DFT results

Formula	Space group	System	experimental value	Method	Remark	Computed E_gap [eV]
cubic NaTaO3	-	-	NaTaO3 (perovskite, Pnma): band gap = 4.0 eV (approximate)	PBEsol	-	2.22
β-Si3N4	P63/m	-1.5% uniaxial strain parallel to [0001]	unstrained Si3N4 (amorphous): band gap = 5.0 eV (stoichiometric)	PBEsol	-	4.37
rhombohedral Al2O3	R-3	-	Al2O3 (phase not stated): band gap = 8.8 eV (direct)	PBEsol	-	5.78
hexagonal Ti3Pt3GeSi2	P-6	applied [1-100]–[0001] shear of +3.38%	-	WC	-	0.00
orthorhombic MnFeCo2Ni4	Pmm2	+1% uniaxial strain parallel to [100]	-	PBEsol	-	0.00
rhombohedral ordered LiTa0.5Nb0.5S3	R3	-	-	PBEsol0	-	2.08
GeS	-	isolated sheet	-	r2SCAN	doubtful: it relaxed to a cell whose proportions differ from the given one's by over 8%	2.04
orthorhombic MnFe2Co2	Fmmm	-	-	r2SCAN	-	0.00
monoclinic ZrCl4	P2/c	-	-	HSE03	-	4.58
orthorhombic PbCdS2	Pmn21	-	-	rSCAN	-	1.78
Cs2AgSbBr6 double perovskite	Fm-3m	(001) plane strained biaxially by -1%	unstrained Cs2AgSbBr6 (double perovskite, Fm-3m): band gap = 1.64 eV (indirect)	LDA	-	0.48
rhombohedral ordered Zr0.8Hf0.2O2	R-3m	-	-	rev-vdW-DF2	-	3.48
orthorhombic BaCa2Ti3O9	Cmmm	-	-	mBJ	-	2.79
monoclinic ordered Ta0.5Nb0.5N	C2	(010) plane strained biaxially by +1%	-	LDA	-	0.00
ScAuGe	P63mc	+3% biaxial strain in the (11-20) plane	-	SCAN	-	0.00
tetragonal Nb2O5	I4/mmm	-	Nb2O5 (orthorhombic, Pbam): band gap = 3.5 eV	HSE06@PBE	-	2.91